Crystal, Symmetry, System, Functional, Remark, Result
amorphous In-Ga-Zn oxide (In:Ga:Zn = 2:1:1), -, "O atom (neighbours Zn at 1.87 Å (which has 4 O), Ga at 1.93 Å (5 O), In at 2.11 Å (5 O); 2.56 Å from the defect) at interstitial H (charge -1; as H on metal; nearest metals In at 1.8 Å, In at 2.1 Å, In at 2.8 Å, Ga at 3.1 Å and In at 3.2 Å)", r2SCAN ΔSCF, "not checked against measurements; a learned potential made the glass; usually not the lowest form at this charge; without the cell's charged background, about 0.2 eV higher per unit of positive charge", O 1s XPS binding energy shift vs. the mean over O atoms in the defect-free film -0.44 eV
CH3N(CH2)CH2 on Al-terminated Ni2Al3(10-11), -, -, optB88-vdW//rev-vdW-DF2, the same calculation in rev-vdW-DF2 missed its lab check, "ΔEf (vs. CH4(g), NH3(g), H2(g)) 1.24 eV"
pristine Ta(110) surface, -, "etch step SF6(g) → F (on 2 Ta) + 4 F (each on 3 Ta) + SF (on 4 Ta) (SF6 breaking its S-F bond), 1.23 nm² cell", r2SCAN+rVV10, not checked against measurements, energy of adsorption before the reaction step (negative if bound) -0.23 eV; reaction energy relative to the separated reactants -16.53 eV
Al(CH3)2 on the Al/Rh-terminated (110) surface of RhAl at an initial Cl coverage of 5.9 atoms nm⁻², -, 1.01 nm² cell, r2SCAN+rVV10//rev-vdW-DF2, the same calculation in rev-vdW-DF2 missed its lab check on clean surfaces, "reaction energy of formation from solid aluminum, gaseous CH4 and gaseous H2 -0.30 eV; weakening of adsorption relative to the clean surface (positive if weaker) -0.08 eV"
monoclinic hafnium(IV) oxide, "P21/c, #14", "F interstitial neighboring a Nb substitutional on Hf, charge +1, spin 1/2, about C1 symmetry, nucleus: Hf with 7 O at 2.04 to 2.24 Å, 4.23 Å from the atom with the most spin", DD-PBE0 on HSE06 geometries, the isotropic part lacks core polarization, ¹⁷⁷Hf isotropic hyperfine parameter a_iso 10.7 MHz; axial part (A∥ − A_iso)/2 of the ¹⁷⁷Hf hyperfine tensor 2.45 MHz
amorphous In-Ga-O with In:Ga = 3:1, -, "O atom (neighbours In at 2.08 Å (which has 6 O), In at 2.09 Å (6 O), In at 2.19 Å (6 O); 2.63 Å from the defect) at interstitial H (charge -1; as H on metal; nearest metals In at 1.8 Å, Ga at 2.1 Å, In at 2.7 Å, In at 2.9 Å and In at 3.3 Å)", LAK ΔSCF on r2SCAN geometries, "not checked against measurements; a learned potential made the glass; usually not the lowest form at this charge; without the cell's charged background, about 0.2 eV higher per unit of positive charge", O 1s XPS binding energy shift vs. the mean over O atoms in the defect-free film -0.94 eV
oxidative addition reaction Ru(PF3)4 + H2 → RuH2(PF3)4 in the gas phase, -, -, PBE0-D3(BJ)//ωB97X-D3(BJ), the same calculation in ωB97M-V missed its lab check on transition metals' reaction enthalpies, enthalpy change from reactants to products at 298 K -164.7 kJ/mol
(111) facet of BaF2, -, "reaction Ba* + TMEDA(g) → Ba(TMEDA)* (TMEDA = tetramethylethylenediamine) at a top Ba atom (originally bonded to 7 F), 1.48 nm² cell", RPBE//r2SCAN+rVV10, not checked against measurements, reaction energy of ligand uptake 0.17 eV
non-crystalline In–Ga–Zn oxide with [In]:[Ga]:[Zn] = 1:3:6, -, "In atom (neighbours O at 2.10, 2.20, 2.25 and 2.27 Å; H at 1.78 Å; nearest metal Zn at 2.95 Å; 1.78 Å from the defect) at an O vacancy holding one H (charge -1; as H on metal; the missing O was bonded to 1 In, 1 Ga and 2 Zn; nearest metals Zn at 1.5 Å, Ga at 1.7 Å, Zn at 2.0 Å, In at 2.6 Å and Ga at 3.5 Å)", r2SCAN ΔSCF, "not checked against measurements; a learned potential made the glass; metals trap two of the electrons, and in HSE06 such forms are almost never as stable as charge +1; without the cell's charged background, about 0.2 eV higher per unit of positive charge", In 3d XPS binding energy shift vs. the mean over In atoms in the defect-free film -0.16 eV
an O vacancy in amorphous In-Sn oxide (In:Sn = 5:1), -, "18 sampled sites that can trap electrons, Fermi level at the conduction band minimum", r²SCAN, a learned potential made the glass; not checked against measurements, "sites stable in the +2 charge state, as a share of all sites 100 %"
diamond cubic elemental silicon, "Fd-3m, #227", "substitutional Se neighboring substitutional Sb, in its lowest form at each charge", HSE06, -, "relaxation volume of the defect with charge +1, electron chemical potential at the VBM 15.5 Å^3; relaxation volume of the defect with charge +1, electron chemical potential at the CBM 12.7 Å^3; linear strain dependence of the formation energy under in-plane biaxial tension on (001), defect charge +1, Fermi level pinned at the valence band edge -119 meV/%; dE_f/dε for uniaxial stress ∥ [110] (ε > 0 in tension, q = +1, EF = E_VBM, min. over orientations) -93 meV/%; maximum strain derivative of the defect formation energy over orientations, uniaxial tension along [110], charge state +1, Fermi level at the VBM -19 meV/%"
one Sr atom on free-standing monolayer 1H-MoS2 with Re in place of one Mo, -, "where it lands, in a periodic sheet of 81 atoms", HSE06+rVV10 on r2SCAN+rVV10 geometries, -, highest occupied level relative to vacuum on the atom side -3.58 eV; energy of the lowest unoccupied state referenced to the atom-side vacuum level -2.92 eV
gaseous Co(EtCp)2, -, name: bis(ethylcyclopentadienyl)cobalt, G0W0@ωB97X-D3(BJ)//ωB97X-D3(BJ), not checked against measurements, "ionisation energy of occupied level 31, counted from the highest, degenerate levels grouped 24.5 eV; ionisation energy of occupied level 32, counted from the highest, degenerate levels grouped 26.8 eV"
diamond-cubic germanium, -, "substitutional Co, at the measured lattice, charge -2, spin 3/2, about Td symmetry", HSE06, -, total spin population on the Co atoms 2.44 electrons; total spin population on the Ge atoms 0.56 electrons
AlH(CH3)2* → AlH(CH3)* + CH3* on Al3Ta(110) with Al termination and a CH3O precoverage of 8.6 per nm², -, 1.4 nm² cell, harmonic transition-state theory on optB88-vdW//rev-vdW-DF2, "the same calculation in rev-vdW-DF2 missed its lab check on clean surfaces' barriers; the surface itself rearranges; the layer rearranges into a higher form than its reference, and a lower one may exist; an adsorbed state may be short-lived; the layer has a lower arrangement that the search missed; only an estimate, as no saddle converged", decadic logarithm of the forward rate coefficient in s⁻¹ at 200 °C -2.6; decadic logarithm of the forward rate coefficient in s⁻¹ at 300 °C -0.1; decadic logarithm of the forward rate coefficient in s⁻¹ at 400 °C 1.6
α-cristobalite SiO2(101) surface with 4.9 single silanol groups per nm², -, "loss peak (mostly the O-H stretch of weakly hydrogen-bonded OH bonded to Si) in the infrared difference spectrum (after less before, reacting groups only, field normal to the surface, 20 cm-1 line width) of the step O-SiMe3* + AlMe3 → O-AlMe2* + SiMe4 (earlier: SiMe3(NMe2) binds at O-H and loses NMe2 as HNMe2), 1.6 nm² cell", r2SCAN+rVV10, such values missed their lab check in r2SCAN+rVV10; the product may have lower forms, vibrational frequency in the harmonic approximation 3696 1/cm
Si–N bond cleavage in SiF3-N(CH3)2 (a cluster model of SiCN) by F⁻ in aqueous solution, -, "3 further explicit waters, etchant at 1 mol/L, associative path", PBE0-D3(BJ)/SMD//B3LYP-D4, "this method missed its lab check; in ωB97M-V/SMD it lies below a neighboring minimum, so is no barrier from that side", "activation free energy from the separated reactants to the first transition state (Si–F bond formation) at 25 °C 42.1 kJ/mol; ΔG of TS2 vs. separated reactants (Si–O formation, 25 °C) 20.5 kJ/mol; G_rel of the 3rd TS (3 H transfers, T = 25 °C, separated reactants as reference) 17.2 kJ/mol"
polar orthorhombic (Pca21) Hf0.5Zr0.5O2 with Be on 3.12% of the cation sites and compensating vacancies on 1.56% of the O sites, -, "(001) film at -2% biaxial strain, one quasi-random Zr16Hf15BeO63 cell, uniform polarization reversal through the tetragonal structure", PBEsol, the same calculation in r2SCAN+rVV10 missed its lab check; real films switch at far lower fields, "intrinsic coercive field for forward switching, from the steepest slope of the energy path 12.6 MV/cm; backward intrinsic coercive field (maximum-slope estimate from the switching path) 7.6 MV/cm"
rutile germanium(IV) oxide, -, "O vacancy, net spin 1 μB at charge +1 and 0 μB at charge 0", DD-r2SCAN, "one charge is never the lowest (negative U); from an extrapolated curve; such barriers missed their lab check, and real ones can be far lower", "height of the crossing point above the initial-state minimum in the configuration coordinate diagram, electron capture at q = +1 0.06 eV"
Si-O bond-breaking step in wet etching of SiO2 (modeled by the Si(OSiH3)F2-OSiH3 cluster) by liquid water, -, "1 further explicit water, in pure water, an alternative to the lowest path found, associative path", LC-ωPBE-D3(BJ)/SMD//B3LYP-D4, this method missed its lab check, "ΔG‡(25 °C, largest rise from reactants or any earlier minimum) 74.0 kJ/mol"
gaseous Zr(NHMe)(NMe2)2, -, name: bis(dimethylamido)(methylamido)zirconium, ωB97M-V//ωB97X-D3(BJ), not checked against measurements, adiabatic electron affinity (AEA) for forming the rearranged anion 0.10 eV
β-Si3N4(0001) surface bearing 6.0 OH and 6.0 NH per square nanometer, -, "ordered monolayer of the silanetriol C11H27NO3Si (O-H* + R-Si(OH)3 → O-Si(OH)2R* + H2O, R = 11-aminoundecyl), 2 molecules per nm², 1 per cell", optB88-vdW on rev-vdW-DF2 geometries, this kind of calculation missed its lab check; such changes were mostly too negative; the silanes aren't cross-linked, "work function shift ΔΦ on coating (vacuum-level step, excluding band bending) -1.36 eV"
aqueous cleavage of the Ge-Ge bond of Ge(OGeH3)3-GeH3 (a cluster model of germanium under its native oxide) by HF, -, "3 further explicit waters, etchant at 1 mol/L, associative path", ωB97M-V/C-PCM//B3LYP-D4, this method missed its lab check; ωB97M-V's barriers for Ge and SiGe are far above those from measured etch rates, "ΔG‡(25 °C, largest rise from reactants or any earlier minimum) 170.5 kJ/mol; log10 of the reaction rate per bond in 1/s from the Eyring equation at 25 °C with 1 M etchant -17.1"
amorphous In-Ga-O with In:Ga = 1:2, -, "O atom (bonded to 1 In and 2 Ga; 2.95 Å from the defect) at an O vacancy holding one H (charge -1; as H on metal; the missing O was bonded to 3 Ga; nearest metals Ga at 2.0 Å, Ga at 2.0 Å, Ga at 2.6 Å, In at 3.2 Å and Ga at 3.3 Å)", HSE06 on r2SCAN geometries, "such values missed their lab check; a learned potential made the glass; metals trap two of the electrons, and in HSE06 such forms are almost never as stable as charge +1", ¹⁷O NMR quadrupolar coupling parameter C_Q 5.74 MHz